| Formula | Space group | experimental value | Theory | Result |
|---|---|---|---|---|
| TlYSe2 | P6_3/mmc, no. 194 | - | HSE06+D3 | formation energy from the elements -1.59 eV/atom |
| HfTlB | R-3m, no. 166 | - | r2SCAN | mass per unit volume 13.13 g/cc; cohesive energy E_c 5.34 eV/atom; total DOS at the Fermi energy 0.389 per eV per atom |
| Cu2HfI6 | P2_1/c, no. 14 | - | r²SCAN+rVV10 | net magnetic moment μ 0.00 μ_B/atom |
| baddeleyite-type TiO2 | - | TiO2 (anatase, I41/amd): band gap 3.2 eV (bulk value) | r2SCAN | computed VBM–CBM gap 2.70 eV |